DFT results

When a neutral iridium antisite on the tungsten site in intermetallic WIr3 [Pm-3m] (32-atom supercell, W-rich conditions) is calculated with LDA (remark: doubtful: it includes the strain energy of another functional's geometry), the E_form is 1.47 eV.
When S substituting for As in In2AsSb [I-42d] (1 in 8) is calculated with optB88-vdW, the theoretical E_LUMO − E_HOMO is 0.000 eV.
When intermetallic Au3Ag5 [I-4m2] is calculated with GGA-PBEsol (remark: without LO-TO splitting), the highest phonon wavenumber at q = 0 (without LO–TO splitting) is 171 cm⁻¹.
When Sc8TeS3 [I4mm] is calculated with GGA-PBEsol, the density is 3.835 g/cm^3, the mean nearest-neighbour distance is 2.620 Å, the unit cell dimension a is 5.295 Å, the c is 18.02 Å, the average nearest-neighbor distance around S (CN = 6) is 2.667 Å and the average nearest-neighbor distance around Te (CN = 6) is 2.761 Å.